First-principles data

SrSc2HfO6 in R32 by LDA (remark: doubtful: it includes the strain energy of another functional's geometry) => heat of formation -3.58 eV/atom
monoclinic ordered W₀.₅Mo₀.₅O₃ in P2₁/m by rVV10 => heat of formation -2.17 eV/atom